First-principles data

We ran LDA on Bi4 Hf5 in I4/m (+1.6% biaxial strain in (001), no Poisson relaxation) and found that its theoretical energy band gap is 0.0 eV.

When Fe9 Ge1 in C2/m (uniaxially strained by +2.4% along [001]) is calculated with MS0, the theoretical energy band gap is 0.0 eV.

We ran optPBE-vdW on Mn1 Mo2 Ti1 V4 in Pmmn and found that its theoretical energy band gap is 0.0 eV.

We ran SCAN on Al11 Ti5 in P4mm (uniaxial strain ∥ [110]: +3.6%, transverse dimensions constant) and found that its theoretical energy band gap is 0.0 eV.

We ran LDA on Fe1 Pd7 in Fm3̄m (+2.25% biaxial strain in (110), no Poisson relaxation) and found that its theoretical energy band gap is 0.0 eV.

We ran PBEsol on Nb5 W2 in R3̄m (fixed V₅W₂ cell) and found that its theoretical energy band gap is 0.0 eV.

When Ag1 Ge2 P3 in Cc is calculated with optPBE-vdW, the theoretical energy band gap is 0.0 eV.

We ran HSE06 on Ca2MnO3 in Immm (+3.6% uniaxial strain along [010], other dimensions held) and found that its theoretical energy band gap is 3.9 eV.

When Ca2 O4 Ti1 in I4/mmm is calculated with DD-RSH-CAM, the theoretical energy band gap is 4.7 eV.

We ran LDA on Br6 Ca1 Sr2 in C2/m (uniaxially strained by -1.5% along [001]) and found that its theoretical energy band gap is 3.8 eV.

When Ag2 Cu1 Se4 Si1 in I4̄2m is calculated with vdW-DF-cx, the theoretical energy band gap is 0.0 eV.

When Sb1 Se2 in C2/m (biaxially strained by -1% in the (001) plane) is calculated with r2SCAN+rVV10, the theoretical energy band gap is 0.9 eV.

When Co4SiGe in Pmc21 is calculated with HSE06 (remark: doubtful: the cell isn't fully relaxed), the theoretical energy band gap is 0.0 eV.

When Ni4SiGe3 in Pm (-1.5% biaxial strain in the (010) plane) is calculated with LDA, the theoretical energy band gap is 0.0 eV.

When C1 Ge3 Sn2 in P3m1 is calculated with HSE06, the theoretical energy band gap is 0.0 eV.

We ran PBEsol on Lu5TiZn6 in Immm (on the lattice of Y5TiZn6) and found that its theoretical energy band gap is 0.0 eV.

When Ti2Sb in Pnma is calculated with r2SCAN, the theoretical energy band gap is 0.0 eV.

When Si2SO3 in Cc (P1 order with 54% unlike pairs) is calculated with r2SCAN, the theoretical energy band gap is 5.2 eV.

When Pt1 S2 Se2 W1 in Pm is calculated with vdW-DF-cx, the theoretical energy band gap is 0.0 eV.

When Mg4 S7 Sn3 in Imm2 is calculated with r2SCANh, the theoretical energy band gap is 0.7 eV.

We ran BEEF-vdW on S3 Se1 Ta8 in I4mm (external pressure of 6 GPa) and found that its theoretical energy band gap is 0.0 eV.

When Ba3 Ni2 O12 Sb2 Sr1 in P4̄m2 (fixed Ba₃SrNi₂Bi₂O₁₂ cell) is calculated with v2-sregTM, the theoretical energy band gap is 0.0 eV.

When Ag3 K1 Rb2 Sb2 in R3̄m is calculated with evGW@r2SCAN, the theoretical energy band gap is 2.1 eV.

We ran GLLB-SC on Ge3 N8 Si3 in R3 (uniaxially strained by -1.5% along [0001]) and found that its theoretical energy band gap is 5.0 eV.

When S2 Sc2 Se1 in Immm (applied [001]–[100] shear of +3%) is calculated with HSE06, the theoretical energy band gap is 2.2 eV.

We ran rVV10 on TaPt3Se8 in C2/m (+1.6% uniaxial strain along [001], other dimensions held) and found that its theoretical energy band gap is 0.0 eV.

We ran PBEsol on Cu3AuSn6 in R-3m (-3% uniaxial strain along [0001], other dimensions held) and found that its theoretical energy band gap is 0.0 eV.

When Cu1 Ir1 Mo4 Ta1 W1 in Pmm2 (biaxially strained by +1% in the (010) plane) is calculated with HSE06, the theoretical energy band gap is 0.0 eV.

We ran HSE06 on Ge1 Mg2 P4 Pb1 in I4̄ and found that its theoretical energy band gap is 1.6 eV.

We ran PBEsol+DMFT on TiAlSe3 in Pnma and found that its theoretical energy band gap is 0.0 eV.

We ran HSE06 on Y4GaScN6 in C2/m and found that its theoretical energy band gap is 1.6 eV.

When In4 S4 Si1 in Cc is calculated with HSE06, the theoretical energy band gap is 0.9 eV.